Computed values

Compound & Symmetry & Method & Density of electronic states g(E) within roughly 0.4 eV on either side of the Fermi level [states/eV per atom] \\
\hline
La$_3$Pd$_4$ & P2$_1$/m, monoclinic & r2SCAN+rVV10 & 0.592 \\
Nb$_4$Ta$_2$Ti$_3$ & Fmmm, orthorhombic & optB88-vdW & 1.603 \\